{"formula": "ZrSSe (Se-Zr-S from the bottom) on SnS₂ bilayer sliding from AbC AbC to AbC BcA stacking", "case": "stacking sequence read from the bottom up, capital letters denote anions, lattice-matched by strain", "xc": "r²SCAN+rVV10", "remark": "not checked against measurements", "lattice parameter a [Å]": 3.692, "equi-biaxial in-plane strain ε_∥ in SnS₂ [%]": 1.02, "biaxial strain, ZrSSe layer with Se-Zr-S ordering from the bottom [%]": -1.09, "size of the electrostatic potential jump across an isolated ZrSSe layer strained to this lattice [V]": 0.051, "change in the electrostatic potential offset (upper vacuum plateau minus lower) [mV]": 48.6, "switchable out-of-plane polarization P_2D (half the absolute change in dipole per area) [pC/m]": 0.215}
{"formula": "AgLaP₂S₆ monolayer isostructural with monolayer CuInP₂S₆", "case": "relaxed from a polar start, dipole pointing down", "xc": "r²SCAN+rVV10", "remark": "another form is lower than the polar one", "lattice parameter a [Å]": 6.407}